Computed values

formula & symmetry & theory & result \\
\hline
tetragonal Ti2Ni2In & P42/mnm & r²SCAN & mass density 7.40 g cm⁻³; formation energy with respect to competing phases -67 meV per atom; crystal binding energy relative to isolated atoms 4.64 eV per atom; electronic density of states at the Fermi level N(EF) 0.63 per eV per atom \\
ilmenite CoMnO3 & - & r²SCAN & mass density 5.67 g cm⁻³; formation energy with respect to competing phases -5 meV per atom; crystal binding energy relative to isolated atoms 5.02 eV per atom \\
GaGeO3 & P-31m & r²SCAN & mass density 5.05 g cm⁻³; formation energy with respect to competing phases 46 meV per atom; crystal binding energy relative to isolated atoms 4.82 eV per atom \\
monoclinic Mg7Hg8RhO16 & C2/m & r²SCANh & mass density 8.43 g cm⁻³; formation energy with respect to competing phases 43 meV per atom \\